DFT results

With GGA-PBEsol, we obtain for a (101)-oriented tetragonal dinickel boride surface (I4/mcm) (8.1 Å film) a density of states within about 0.2 eV of the Fermi level of 0.637 states/eV per atom.